Calculations on FeLaGe in I4_1md with DFT-HSE06 (remark: not the ground state) yield a formation energy from the elements of -0.53 eV/atom.
With rSCAN, we obtain for GaCd2AgSe4 in I-42m (remark: doubtful: it includes the strain energy of another functional's geometry) a formation energy from the elements of -0.64 eV/atom.
Calculations on Mo2WNbSi8 in P4/mmm with DFT-r2SCAN yield a formation energy from the elements of -0.42 eV/atom.
With rVV10, we obtain for SnHfSe2Te2 in P-3m1 a formation energy from the elements of -0.53 eV/atom.
With DFT (LDA), we obtain for Al2InB2N5 in Imm2 (remark: doubtful: it includes the strain energy of another functional's geometry) a formation energy from the elements of -1.01 eV/atom.
Calculations on Zn2Pt2LaSr in P-3m1 with BLYP yield a formation energy from the elements of -1.01 eV/atom.
Calculations on Sr2Hf2ZrO8 in C2/m with rVV10 (remark: doubtful: it includes the strain energy of another functional's geometry) yield a formation energy from the elements of -3.56 eV/atom.
Calculations on HgZn2PbS4 in I-42m with DFT-r2SCAN yield a formation energy from the elements of -0.60 eV/atom.
With PET-MAD-S 1.6 (machine-learned potential), we obtain for HfZrB4 in Pmmm (1 + 1 superlattice) a formation energy from the elements of -1.08 eV/atom.
With DFT-PBEsol, we obtain for PdFrSe2 in Cmcm a formation energy from the elements of -0.50 eV/atom.
Calculations on Al2B2P3Sb in R3m with DFT-HSE06 (remark: doubtful: it includes the strain energy of another functional's geometry) yield a formation energy from the elements of -0.23 eV/atom.
Calculations on Ag2Ca3Ge in P4/mmm with DFT-r2SCAN yield a formation energy from the elements of -0.41 eV/atom.
With DFT-r2SCAN, we obtain for Au4CdSc in F-43m a formation energy from the elements of -0.33 eV/atom.
With SOGGA, we obtain for BaZrN2 in I-42d a formation energy from the elements of -1.31 eV/atom.
Calculations on K2TlAsF6 in R3 with DFT-PBEsol yield a formation energy from the elements of -2.30 eV/atom.
Calculations on Ag2CaSe2 in P-3m1 with MACE-MPA-0 (machine-learned potential) yield a formation energy from the elements of -0.86 eV/atom.
Calculations on Mo3TaCN in Imm2 with DFT-r2SCAN yield a formation energy from the elements of -0.36 eV/atom.
With DFT-HSE06, we obtain for Al8CdMgSr2 in Immm a formation energy from the elements of -0.11 eV/atom.
With r2SCAN+D3(BJ)-ATM, we obtain for CdRbAsF6 in P312 (remark: doubtful: it includes the strain energy of another functional's geometry) a formation energy from the elements of -2.40 eV/atom.
Calculations on Hg2Mg5S6Se in Imm2 with DFT-PBEsol yield a formation energy from the elements of -1.05 eV/atom.
Calculations on NiLaSi2 in R3m with DFT-HSE06 yield a formation energy from the elements of -0.72 eV/atom.
Calculations on TaB2 in Pmmn with DFT-HSE06 yield a formation energy from the elements of -0.35 eV/atom. As measured, TaB2 (hexagonal, P6/mmm) has a formation enthalpy of -209.3 kJ/mol.
With DFT-r2SCAN, we obtain for NiRuCaO6 in P312 a formation energy from the elements of -1.47 eV/atom.
Calculations on In3BP4 in Amm2 with PET-OMat-S (machine-learned potential) yield a formation energy from the elements of 0.00 eV/atom.
With rMS-RPBEl, we obtain for CuLi3 in Fm-3m a formation energy from the elements of 0.04 eV/atom.
With DFT-r2SCAN, we obtain for Ba3SSe2 in Immm a formation energy from the elements of -2.40 eV/atom.
Calculations on MgAs2O6 in P-31m with DFT (LDA) yield a formation energy from the elements of -1.84 eV/atom.
Calculations on WTeCl4 in P-1 with rVV10 yield a formation energy from the elements of -0.84 eV/atom.
Calculations on SnCuHf2 in P4/mmm with SevenNet-l3i5 (machine-learned potential) yield a formation energy from the elements of -0.20 eV/atom.
With vdW-DF-cx, we obtain for V2CP2 in C2/m a formation energy from the elements of -0.57 eV/atom.
With vdW-DF2, we obtain for ZnCd2Se3 in Cc a formation energy from the elements of -0.66 eV/atom.
With r2SCAN+D3(BJ), we obtain for CaGa2Bi2O7 in R32 (remark: doubtful: it includes the strain energy of another functional's geometry) a formation energy from the elements of -1.93 eV/atom.